Simulation summary

Task: estimate the ωB97M-V/SMD//B3LYP-D4 result for the breaking of the Ga-N bond in a cluster model of GaN, Ga(OH)2(H2O)-NHGa(OH)2(H2O), on reaction with HBr in the aqueous phase (3 additional explicit water molecules, 1 M preassociated etchant, incoming ligand binds to the metal first) (remark: this method missed its lab check; the metal has fewer neighbors than in many solids, so may react far more easily than its film; the metal may hold too few waters; ωB97M-V's barriers on metals are below measured ones; forms with a further bridge, which can be much lower, were left out).
Answer: activation free energy at 25 °C (largest rise from the reactants or any earlier minimum) 56.8 kJ mol⁻¹ and log10(k_Eyring/s⁻¹) per bond at 25 °C with 1 mol/L pre-associated etchant 2.8

Q: What does r²SCAN ΔSCF on r²SCAN+rVV10 geometries give for a surface Zn atom (bonded to 3 O; 1.5 Å below the adsorbate-free surface's top heavy atom) beside reacted AlMe2Cl (split into C2H6Al (on O) and Cl (on Zn)) on hydroxylated wurtzite ZnO(0001), with 5.6 bridging OH per nm² (coverage 0.92 per nm²) (remark: its lab check passed, but had no case like this; the slab has an unscreened polarization field; other products may be lower)?
A: The core-hole screening contribution to the Zn 2p3/2 BE shift relative to the substrate signal is 0.07 eV.